Computed values

| Crystal | Symmetry | Case | experiment | Method | Remark | Result |
|---|---|---|---|---|---|---|
| SiSe2 | P21/c | Sn substituting for Si (site 2 of 2), 1 in 8 | undoped SiSe2 (phase not stated): band gap = 2.4 eV | PBE0 | - | theoretical largest gap near E_F 3.528 eV; theoretical energy separation between the highest filled and lowest empty states 3.528 eV |
| Cu2InAlS2Se2 | C2, #5 | - | - | rMS-RPBEl | - | theoretical largest gap near E_F 0.799 eV; theoretical energy separation between the highest filled and lowest empty states 0.799 eV |
| YbZnPb | - | (10-10)-oriented film, approximately 8 Å thick, with Cd on the outermost Zn sites | - | hybrid DFT (HSE06) | doubtful | density of states N(E) averaged over approximately E_F ± 0.2 eV 0.486 states/eV per atom |
| NbWOs6 | P-3m1, #164 | - | - | DFT (r2SCAN) | - | density of states N(E) averaged over approximately E_F ± 0.4 eV 0.889 states/eV per atom |
| SrMgRh2Ge2 | P4mm, #99 | Va_Rh^×, pure-element reservoirs, 24-atom supercell | - | BEEF-vdW | doubtful: it includes the strain energy of another functional's geometry | defect formation enthalpy ΔH_f 1.9 eV |
| Y3Ge2(101) surface | P4/mbm, #127 | 5.5 Å thick | - | DFT (r2SCAN) | - | average nearest-neighbour interatomic distance 2.791 Å; film thickness measured between the outermost atomic centers 4.453 Å; separation of the closest pair of atoms 2.553 Å |
| Nb3VW3 | Cm | - | - | DFT (r2SCAN) | - | density of states N(E) averaged over approximately E_F ± 0.4 eV 0.819 states/eV per atom |
| Rb2TeO2F4 | I4/m, #87 | Va_F^×, pure-element reservoirs, 36-atom supercell | - | DFT (r2SCAN) | - | defect formation enthalpy ΔH_f 4.1 eV |
| Zr2TiZn3(101) surface | P4/mmm, #123 | 12.2 Å thick | - | r2SCAN+SOC | - | surface energy σ 2.1 J/m^2 |
| La5YAg4(110) surface | P4/mmm, #123 | 10.6 Å thick | - | DFT (r2SCAN) | - | E_vac − E_F 2.8 eV |
| Au4Ag3Sn2(100) surface | C2/m, #12 | 8.7 Å thick | - | MACE-MPA-0 (machine-learned potential) | - | surface energy σ 0.6 J/m^2 |
| Mo4AsP7 | P1, #1 | - | - | hybrid DFT (HSE06) | doubtful: it includes the strain energy of another functional's geometry | ΔE_f -0.6 eV atom⁻¹ |